## TlCaPO4 in P21/m
r2SCAN+rVV10 results
first-neighbor distance r(P–O): 1.54 Å
first-neighbor distance r(Ca–O): 2.34 Å
first-neighbor distance r(Tl–O): 2.79 Å

## V2PdPt3 in Pmm2
r2SCAN results
first-neighbor distance r(Pd–Pt): 2.69 Å
first-neighbor distance r(V–Pt): 2.69 Å

## Y6Co2Zn in Immm
r2SCAN results
Co–Co nearest-neighbor distance: 2.16 Å
first-neighbor distance r(Y–Co): 2.82 Å
first-neighbor distance r(Y–Zn): 2.98 Å

## AuCl in I41/amd
r2SCAN+rVV10 results
first-neighbor distance r(Au–Cl): 2.31 Å